According to r2SCAN, Co$_{65}$Hf$_{18}$Nb$_{10}$Ta$_{7}$ metallic glass (remark: a learned potential made the glass) has a density of 11.2 g cm⁻³. At the r2SCAN+rVV10 level, a-Ge$_{31}$As$_{22}$Se$_{21}$S$_{26}$ (remark: a learned potential made the glass) shows a density of 4.04 g cm⁻³. According to r2SCAN+rVV10, a-Ge$_{33.33}$Se$_{66.67}$ (at.%) (remark: a learned potential made the glass) has a density of 4.14 g cm⁻³. At the r2SCAN+rVV10 level, amorphous Zr90La10 oxynitride with 39% N (remark: a learned potential made the glass) shows a density of 5.60 g cm⁻³. At the r2SCAN+rVV10 level, a-(ZrO$_{2}$)$_{0.695}$(TiO$_{2}$)$_{0.235}$(Bi$_{2}$O$_{3}$)$_{0.07}$ (remark: a learned potential made the glass) shows a density of 5.70 g cm⁻³. At the r2SCAN+rVV10 level, a-(Al$_{2}$O$_{3}$)$_{0.513}$(Li$_{2}$O)$_{0.168}$(SrO)$_{0.319}$ (remark: a learned potential made the glass) shows a density of 3.24 g cm⁻³. According to r2SCAN, Ni$_{66}$Si$_{34}$ metallic glass (remark: a learned potential made the glass) has a density of 7.28 g cm⁻³. According to r2SCAN+rVV10, a-(SnO$_{2}$)$_{0.551}$(Ga$_{2}$O$_{3}$)$_{0.232}$(In$_{2}$O$_{3}$)$_{0.217}$ (remark: a learned potential made the glass) has a density of 6.308 g cm⁻³, an E of 116.541 GPa, a mean cationic coordination number ⟨CN⟩ of 5.432, a mean bond distance of 2.049 Å and a ΔE$_{form}$ of -1.840 eV/atom. At the a learned potential level, a-Si$_{0.37}$Al$_{0.36}$Sc$_{0.27}$O$_{1.123}$N$_{0.374}$ shows a density of 3.054 g cm⁻³, an atomic number density ρ$_{0}$ of 82.816 atoms/nm³ and a mean cationic coordination number of 4.589. At the r2SCAN+rVV10 level, amorphous Si12Se88 (remark: a learned potential made the glass) shows a density of 3.896 g cm⁻³, an E of 11.571 GPa, a mean coordination of 2.240, a mean bond distance of 2.331 Å and a ΔE$_{form}$ of -0.082 eV/atom. According to r2SCAN, Zr$_{34}$W$_{24}$Cu$_{23}$Si$_{19}$ metallic glass (remark: a learned potential made the glass) has a density of 9.299 g cm⁻³, a mean coordination of 12.037, a mean bond distance of 2.881 Å and a ΔE$_{form}$ of -0.134 eV/atom. At the r2SCAN level, Co$_{60}$Ti$_{19}$Si$_{7}$B$_{14}$ metallic glass (remark: a learned potential made the glass) shows a density of 7.23 g cm⁻³.